When a neutral Co-on-Si antisite (next to 3 Co, 1 Ni and 6 Si) in CoNiSi4 [C2/m] (36-atom cell) is calculated with GGA-PBE, the average outward relaxation of the first-neighbor shell around the defect is -0.011 Å and the largest host-atom relaxation distance is 0.070 Å.
We ran r²SCAN on a neutral Al vacancy (site 2 of 2) in dhcp Al [P63/mmc] (36-atom cell) and found that its average outward relaxation of the first-neighbor shell around the defect is -0.026 Å and its largest host-atom relaxation distance is 0.039 Å.
When the point defect V_Cu^{0} (site 1 of 2) in Cu2InGaS4 [No. 82] (32 atoms per supercell) is calculated with GGA-PBE, the average outward relaxation of the first-neighbor shell around the defect is -0.042 Å and the largest host-atom relaxation distance is 0.076 Å.
We ran LDA on the point defect V_Ag^{0} (next to 10 Ag and 2 Li) in LiAg2 [No. 10] (24 atoms per supercell) and found that its average outward relaxation of the first-neighbor shell around the defect is -0.044 Å and its largest host-atom relaxation distance is 0.087 Å.
When the point defect V_In^{0} (site 2 of 6) in In6P5Sb [No. 1] (36 atoms per supercell) is calculated with GGA-PBEsol, the average outward relaxation of the first-neighbor shell around the defect is -0.455 Å and the largest host-atom relaxation distance is 0.696 Å.
We ran LDA on a neutral O vacancy (next to 1 Ge and 2 Sn) in Sn2GeSiO8 [C2/m] (36-atom cell) and found that its average outward relaxation of the first-neighbor shell around the defect is -0.069 Å and its largest host-atom relaxation distance is 0.270 Å.
We ran GGA-PBE on the point defect V_Au^{0} in MoSi2-type AlAu2 (27 atoms per supercell) and found that its average outward relaxation of the first-neighbor shell around the defect is -0.058 Å and its largest host-atom relaxation distance is 0.229 Å.
We ran r²SCAN on the point defect V_Pd^{0} (site 2 of 2) in dhcp Pd (36 atoms per supercell) and found that its average outward relaxation of the first-neighbor shell around the defect is -0.051 Å and its largest host-atom relaxation distance is 0.054 Å.
We ran GGA-PBEsol on the point defect V_La^{0} (next to 2 Au, 8 Pt and 8 Si) in La2Pt3AuSi4 [No. 5] (30 atoms per supercell) and found that its average outward relaxation of the first-neighbor shell around the defect is -0.024 Å and its largest host-atom relaxation distance is 0.103 Å.
When the point defect V_Ti^{0} in TiSiO4 [No. 216] (24 atoms per supercell) is calculated with GGA-PBEsol, the average outward relaxation of the first-neighbor shell around the defect is 0.137 Å and the largest host-atom relaxation distance is 0.726 Å.
We ran PBE+D3(BJ) on the point defect Sn_Zr^{0} in ZrSnSe4 [No. 164] (24 atoms per supercell) and found that its average outward relaxation of the first-neighbor shell around the defect is 0.045 Å and its largest host-atom relaxation distance is 0.046 Å.
We ran PBE+D3(BJ) on the point defect Se_S^{0} in Al4Te2SeS [No. 156] (32 atoms per supercell) and found that its average outward relaxation of the first-neighbor shell around the defect is 0.063 Å and its largest host-atom relaxation distance is 0.063 Å.
When the point defect V_Se^{0} (site 5 of 5) in Sn3SSe5 [No. 156] (36 atoms per supercell) is calculated with PBE+D3(BJ), the average outward relaxation of the first-neighbor shell around the defect is 0.017 Å and the largest host-atom relaxation distance is 0.637 Å.
We ran rev-vdW-DF2 on a neutral W vacancy in NbWS3Te [P3m1] (under +0.8% of biaxial strain in the (0001) plane (on the ordered crystal's own axes), 24-atom cell) and found that its average outward relaxation of the first-neighbor shell around the defect is -0.014 Å and its largest host-atom relaxation distance is 0.270 Å.
We ran r²SCAN on the point defect V_C^{0} in Si2CGe [No. 160] (28 atoms per supercell) and found that its average outward relaxation of the first-neighbor shell around the defect is -0.248 Å and its largest host-atom relaxation distance is 1.483 Å.
When a neutral Ge vacancy in PbGeO3 [R-3c] (40-atom cell) is calculated with GGA-PBEsol, the average outward relaxation of the first-neighbor shell around the defect is 0.140 Å and the largest host-atom relaxation distance is 0.457 Å.